Simulation summary

Calculations on the band of the up-and-down vibration of H bonded to three Rh (one mode per cell) at the reacting site after the step N2H4 → NHNH2* + H* (N2H4 dissociates at a bond to H) on bare Rh(111) (1.0 nm² cell) with r2SCAN+rVV10 (remark: such values missed their lab check in r2SCAN+rVV10; the product may have lower forms) yield a harmonic wavenumber of 1107 cm-1 and a harmonic wavenumber with D in place of H of 783 cm-1.

Calculations on a Zn atom (bonded to 4 O; 3.01 Å from the defect) at an O vacancy holding one H (charge -1; as H on metal; the missing O was bonded to 1 In, 1 Ga and 1 Zn; nearest metals Zn at 2.2 Å, Ga at 2.2 Å, In at 2.5 Å, Ga at 2.8 Å and Zn at 3.1 Å) in amorphous In-Ga-Zn oxide (In:Ga:Zn = 1:4:1) with r2SCAN meta-GGA (remark: such values missed their lab check; a learned potential made the glass; it may ionize in a larger cell; metals trap two of the electrons, and in HSE06 such forms are almost never as stable as charge +1) yield a quadrupole coupling C_Q of ⁶⁷Zn of 10.2 MHz and a field-gradient asymmetry η of 0.34.

Calculations on an interstitial N atom (N_i) in indium gallium zinc oxide (InGaZnO4) (P2/m) (Ga and Zn ordered in rows, charge 0, spin 1/2, about Cs symmetry, nucleus: Ga with 1 N at 1.91 Å and 4 O at 1.93 to 1.94 Å, 1.91 Å from the atom with the most spin) with DD-PBE0 on HSE06 geometries (remark: the isotropic part lacks core polarization) yield an isotropic ⁶⁹Ga hyperfine coupling a of -114 MHz and an axial ⁶⁹Ga hyperfine coupling b (A∥ = a + 2b) of 2.37 MHz.

With HSE06 ΔSCF on r2SCAN+rVV10 geometries, we obtain for a Cl atom (bonded to 2 Zr of the surface) of reacted SiMe2Cl2 (split into C2H6ClSi (on O and Zr) and Cl (on Zr)) on clean (-111)-oriented monoclinic ZrO2 surface (coverage 0.75 per nm²) (remark: not checked against measurements; other products may be lower) a core-level Cl 2p3/2 binding-energy shift (relative to Cl bonded to Si in gaseous SiMe2Cl2) of -2.44 eV.

Calculations on a surface Ta atom (bonded to 5 N, and to S of the adsorbate; 0.6 Å below the adsorbate-free surface's top heavy atom) beside intact adsorbed MeSH on structurally distorted (100)-oriented cubic TaN with a bare surface (coverage 0.65 per nm²) with RPBE ΔSCF on r2SCAN+rVV10 geometries (remark: its lab check passed, but had no case like this; the thin slab distorts; the surface is metastable, as it has a lower form; the slab is probably too thin, so it may be 0.4 eV off) yield a core-level Ta 4f7/2 binding-energy shift (relative to the substrate's own line) of -0.17 eV.

Calculations on an interstitial P atom (P_i) in alpha-gallium(III) nitride (neutral, 1 unpaired electron, 1e20 defects/cm³, 300 K, relaxation-time approximation) with HSE06 (partly with r2SCAN force constants) + T-matrix and Boltzmann transport (remark: the same calculation in r2SCAN missed its lab check; leaves out scattering by the defect's spin or reorientation; from a small supercell, whose images affect the defect strongly) yield a phonon frequency (below which 50% of the heat is carried) of 1.9 THz and a phonon mean free path (below which 50% of the heat is carried) of 900 nm.

Calculations on the reaction Si-O + NH3 → Si-NH2 + H-O of one molecule with one Si-O bond in amorphous TiSi2O6 network (at one 1.64 Å bond picked for a low transition state, with the attacked Si bonded to 4 O, and the leaving O to 1 Si and 1 Ti at an angle of 140° to the bond) with PBE0-D3(BJ) on r2SCAN+rVV10 geometries (remark: a learned potential made the glass) yield a calculated gap of the cell at Γ (before the molecule comes) of 5.93 eV, a calculated gap of the cell at Γ (with the molecule beside it, before it reacts) of 5.80 eV, a calculated gap of the cell at Γ (at the transition state) of 5.90 eV and a calculated gap of the cell at Γ (in the product) of 6.09 eV.

Calculations on Os on a lattice site (Os_Ag) in elemental silver (Ag) (Fm-3m) with RPBE on r2SCAN geometries (remark: not checked against measurements) yield a solution energy (against bulk Os) of 2.99 eV.

Calculations on a near-interfacial V_O center in the SiO2 (amorphous)/β-Ga2O3(010) stack (4.3 Å into the amorphous SiO2 from interface 1, at a site bonded to 2 Si, Fermi level at the VBM of β-Ga2O3, against O2 molecules) with HISS (remark: one site in one model; a nearby site is lower; a lower state of another sort isn't counted; not converged with the cell's size; not checked against measurements) yield a formation energy (charge +2) of -0.46 eV.

With r2SCAN on HSE06 geometries, we obtain for the complex formed by an interstitial H atom and La incorporated on the Hf sublattice (H_i–La_Hf) in zircon-type hafnium orthosilicate (charge -1, spin 1/2, about C1 symmetry, nucleus: O with 1 Si at 1.63 Å, 1 Hf at 2.11 Å and 1 La at 2.50 Å, 1.91 Å from the atom with the most spin) (remark: this charge is never the stable one; in a test radical the isotropic part was over 25% off the all-electron value) an isotropic ¹⁷O hyperfine coupling a of -64.1 MHz and an axial ¹⁷O hyperfine coupling b (A∥ = a + 2b) of -27.9 MHz.

Calculations on an ordered monolayer of the carboxylic acid C13H10O2 (R-COOH → RCOO* + H*, R = biphenyl-4-yl, H* on a surface anion) on rutile TiO2, clean (110) surface (5.23 molecules per nm², 2 per cell) with r2SCAN+rVV10 on rev-vdW-DF2 geometries (remark: not checked against measurements; sensitive to the slab's thickness; not every molecule is bonded to the surface; protons moved, so the layer isn't quite the equation's product) yield a reaction energy per molecule (from the uncoated surface and the gas, negative if favourable) of -2.20 eV.

With rev-vdW-DF2//r2SCAN+rVV10, we obtain for the reaction Zr(CH3)3* + F* + Al(CH3)3(g) → Zr(CH3)4* + AlF(CH3)2(g) at a top Zr atom (originally bonded to 6 F) on amorphous ZrF4 (1.39 nm² cell) (remark: not checked against measurements; one site of one small amorphous model) a reaction energy of the ligand's uptake of 1.40 eV.

Calculations on interstitial F in amorphous In-Ga-Zn oxide (In:Ga:Zn = 3:1:2) (mean over sites) with HSE06 hybrid DFT (remark: a learned potential made the glass; not checked against measurements; a lower hop is often missed; one hop doesn't show how mobile it is) yield a lowest single-hop barrier (charge -1, F moves to another place) of 1.03 eV.

Calculations on Ir incorporated on the Ga sublattice (Ir_Ga) in monoclinic gallia (on the Ga site with 6 O neighbours at a mean 2.00 Å, net spin 2 μB at charge +2 and 1 μB at charge +1) with DD-r2SCAN (remark: the host also self-traps holes; such values missed their lab check) yield an emission width at 0 K (hole capture at charge +1) of 0.51 eV.

Calculations on Hf(CH3NCH2)(N(CH3)2)3 adsorbed on Si-terminated HfSi(210) (axes b < c < a) with rev-vdW-DF2 yield a shortest bond from adsorbate Hf to surface Si of 2.82 Å, a shortest bond from adsorbate Hf to surface Hf of 3.39 Å, a shortest bond from adsorbate C to surface Hf of 2.35 Å, a shortest bond from adsorbate H to surface Hf of 2.21 Å, a shortest bond from adsorbate N to surface Hf of 2.29 Å and a C-H bond length within the adsorbate of 1.15 Å.

With HSE06 hybrid DFT, we obtain for a Si dangling bond (backed by two Si and one O) with added NH2 near the interface of La-doped HfO2/SiO2 on Si(001) (0.4 Å into the Si from interface 4, the lower (001) face of Si against SiO2) (remark: one site in one model; the site was built around H, so may be tight; a lower structure may be missing; its depth differs with its charge; not checked against measurements) a passivation reaction energy (negative if exothermic) exchanging atoms with N2 molecules and H2 molecules (Fermi level at mid-gap of Si) of -2.89 eV and a passivation reaction energy (negative if exothermic) from NH3, releasing 1/2 H2 (Fermi level at mid-gap of Si) of -1.78 eV.

Calculations on an O atom (bonded to 3 In and 1 Ga; 2.81 Å from the defect) at an O vacancy (charge +2; the missing O was bonded to 2 In and 1 Ga; nearest metals Ga at 2.1 Å, In at 2.4 Å, In at 2.4 Å, In at 3.5 Å and Ga at 3.7 Å) in amorphous InGaZnO_x (In/Ga/Zn molar ratio 3/2/1) with r2SCAN meta-GGA (remark: not checked against measurements; a learned potential made the glass; without the cell's charged background, about 0.2 eV higher per unit of positive charge; with the core hole its sign may differ) yield an initial-state O 1s binding-energy shift (relative to its element's mean in the defect-free film) of 1.07 eV and an initial-state O 1s binding-energy shift (relative to the same atom without the defect) of 0.43 eV.

Calculations on a Zn atom (bonded to 3 O; to 4 O without the defect; 3.24 Å from the defect) at an O vacancy (charge +2; the missing O was bonded to 2 Ga and 1 Zn; nearest metals Ga at 1.9 Å, Zn at 2.3 Å, Ga at 2.6 Å, Zn at 3.2 Å and Zn at 3.2 Å) in amorphous In-Ga-Zn oxide (In:Ga:Zn = 1:2:1) with r2SCAN meta-GGA (remark: not checked against measurements; a learned potential made the glass; without the cell's charged background, about 0.2 eV higher per unit of positive charge; with the core hole its sign may differ) yield an initial-state Zn 1s binding-energy shift (relative to its element's mean in the defect-free film) of 0.80 eV and an initial-state Zn 1s binding-energy shift (relative to the same atom without the defect) of 0.58 eV.

With PBE0-D3(BJ)//ωB97X-D3(BJ), we obtain for the reactant complex of the gas-phase protolysis Sc(acac)3 + HCl → Sc(acac)2Cl + Hacac (singlet; Hacac: acetylacetone (enol), acac: acetylacetonate) (remark: not checked against measurements) an enthalpy at 298 K relative to the separated reactants of -37.1 kJ/mol.

With HSE06 ΔSCF on r2SCAN geometries, we obtain for a Zn atom (neighbours O at 1.88, 1.91 and 2.01 Å; H at 1.93 Å; nearest metal In at 3.14 Å; 1.93 Å from the defect) at an O vacancy holding one H (charge +1; as H on metal; the missing O was bonded to 3 In and 1 Zn; nearest metals Zn at 2.0 Å, In at 2.1 Å, In at 2.2 Å, In at 2.8 Å and In at 3.5 Å) in amorphous In-Zn-O with In:Zn = 2:1 (remark: not checked against measurements; a learned potential made the glass; without the cell's charged background, about 0.2 eV higher per unit of positive charge) a core-level Zn 2p binding-energy shift (relative to its element's mean in the defect-free film) of 0.38 eV.

Calculations on the reactant complex of the gas-phase abstraction Co(Me-amd)2 + OH → Co(CH3NC(CH3)NCH2)(Me-amd) + H2O (triplet; Me-amd: N,N'-dimethylacetamidinate) with ωB97M-V//ωB97X-D3(BJ) (ωB97X-V for some structures) (remark: not checked against measurements) yield an enthalpy at 298 K relative to the separated reactants of -173.1 kJ/mol.

Calculations on the etch step (*Si)2(*SiF)GeF + HF(g) → (*Si)2GeF2 + *SiHF (HF breaking the Ge-Si dimer bond; Ge in place of the reacting Si atom) on Si(100)(2×1)-F, one F atop each dimer atom (1.18 nm² cell) with RPBE//r2SCAN+rVV10 (remark: not checked against measurements) yield an adsorption energy before reaction (negative if bound) of -0.13 eV.

Calculations on HCOO on the (10-15) face of ruthenium precovered by N,N′-dimethylacetamidinate at 2.4 per nm² (1.69 nm² cell, Me-amd: N,N'-dimethylacetamidinate) with RPBE//rev-vdW-DF2 (remark: the same calculation in rev-vdW-DF2 missed its lab check on clean surfaces) yield a formation energy (against H2O(g), CH4(g) and H2(g)) of 1.68 eV.

With HSE06 hybrid DFT, we obtain for Lu on Hf's site next to Lu on Hf's site in monoclinic HfO2 (P21/c) (charge -1, spin 1/2, about C1 symmetry, nucleus: O with 3 Hf at 2.05 to 2.15 Å, 2.68 Å from the atom with the most spin) (remark: this charge is never the stable one) an isotropic ¹⁷O hyperfine coupling a of -13.2 MHz, an axial ¹⁷O hyperfine coupling b (A∥ = a + 2b) of -12.5 MHz, a quadrupole coupling eQVzz/h of ¹⁷O of -1.45 MHz, a field-gradient asymmetry η of 0.69, a net spin on the atom (in its Voronoi cell) of 0.071 electrons and a net s spin on the atom (in its PAW sphere) of 0.002 electrons.

With optB86b-vdW on r2SCAN geometries, we obtain for Pd incorporated on the N sublattice (Pd_N) in Nb4N3 (I4/mmm) (the lowest of the inequivalent sites, rich limits set by the pure elements or spontaneous vacancies, ignoring other compounds) (remark: not checked against measurements) a solution energy (Nb-rich, Pd from bulk Pd) of 4.09 eV and a solution energy (N-rich, Pd from bulk Pd) of 6.77 eV.

Calculations on adsorbed SiH2Cl on tetragonal WSi2(112) (Si termination, 12.9 O/nm² preadsorbed) (1.24 nm² cell) with rev-vdW-DF2 (remark: the surface itself rearranges; may include a further rebuilding of the surface) yield a net Bader charge on the adsorbate of -0.10 e, a work function change on adsorption of -0.06 eV and a highest harmonic wavenumber of the adsorbate of 2162 cm-1.

Calculations on Mo on Al's site in wurtzite AlN (P63mc) (charge +1, spin 1, about C3v symmetry, nucleus: N with 3 Al at 1.91 Å and 1 Mo at 2.06 Å, 2.06 Å from the atom with the most spin) with HSE06 hybrid DFT yield a principal ¹⁴N hyperfine value (smallest in size) of -0.99 MHz, a principal ¹⁴N hyperfine value (middle in size) of -0.99 MHz, a principal ¹⁴N hyperfine value (largest in size) of -4.54 MHz and a core-polarization part of the isotropic ¹⁴N hyperfine coupling of -1.14 MHz.

With r2SCAN+rVV10, we obtain for α-quartz SiO2(0001) with 9.7 F per nm², after adsorption of 0.7 HF per nm² (1.44 nm² cell) (remark: a rebuilt layer, which a real surface needn't reach; from a provisional projection) a mean H-O ICOHP (added H bonded to 1 O) of -9.36 eV and a mean H-O bond order ICOBI (added H bonded to 1 O) of 0.77.

With HSE06//r2SCAN+rVV10, we obtain for the reaction O(surface) + H2S(g) → S(surface) + H2O(g) on pristine m-WO3(001) after substitution of S for 1.8 O/nm² (1.08 nm² cell) (remark: not checked against measurements) a mean reaction energy (from zero up to this coverage) of 0.13 eV and a mean reaction energy (from 0.9 per nm² up to this coverage) of 0.13 eV.

With r2SCAN-D4//ωB97X-D3(BJ), we obtain for the reactant complex of the gas-phase abstraction Rh(Me-amd)(CO)2 + NH2 → Rh(CH3NC(CH2)NCH3)(CO)2 + NH3 (doublet; Me-amd: N,N'-dimethylacetamidinate) (remark: not checked against measurements) an enthalpy at 298 K relative to the separated reactants of -18.0 kJ/mol.

With HSE06 on r2SCAN geometries, we obtain for an O atom (bonded to 2 Ga and 2 Zn; to 2 Ga and 1 Zn without the defect; 2.91 Å from the defect) at interstitial H (charge -1; as H on metal; nearest metals Ga at 1.7 Å, Zn at 1.7 Å, Ga at 3.0 Å, Ga at 3.1 Å and Ga at 3.2 Å) in amorphous Ga-Zn-O with Ga:Zn = 5:1 (remark: such values missed their lab check; a learned potential made the glass; usually not the lowest form at this charge; includes a lasting rearrangement of the glass) a quadrupole coupling C_Q of ¹⁷O of -3.98 MHz.

With RPBE//r2SCAN+rVV10, we obtain for the reaction Cd* + F* + CH3OH(g) → Cd(OCH3)* + HF(g) at a top Cd atom (originally bonded to 7 F) on (111) CdF2 surface (1.50 nm² cell) (remark: not checked against measurements; a state may be metastable) a reaction energy of the ligand's uptake of 0.44 eV.